amorphous oxide with a metal composition of In:Ga:Zn = 2:3:1, O atom (neighbours Ga at 1.96 Å (which has 5 O), In at 2.05 Å (5 O), In at 2.09 Å (6 O)), sample 2, generated by quenching, no defect introduced, smeared by 1 eV, energy axis anchored to the peak position measured for ZnO by r2SCAN with half a core hole (remark: not checked against measurements; a learned potential made the glass) → O K-edge absorption cross section at the 1st of 4 peaks 0.81 Mb, absolute height of the 2nd of 4 peaks in the oxygen K-edge absorption spectrum 1.01 Mb, O K-edge absorption cross section at the 3rd of 4 peaks 0.97 Mb, O K-edge absorption cross section at the 4th of 4 peaks 0.47 Mb